Simulation summary

According to r2SCAN+D3(BJ), WSnS₄ (space group P-6m2) has a volume of 20 Å³/atom.